First-principles data

r²SCAN predicts that W_Ru substitution at the Σ3 (111)[1-10] STGB in CsCl-type RuAl (1.62 solutes per nm² of boundary) has a minimum W-Ru distance of 2.39 angstrom, a minimum W-Al distance of 2.61 angstrom, a Bader charge on the tungsten solute of -0.02 e and an expansion normal to the boundary relative to the clean boundary of 0.04 angstrom.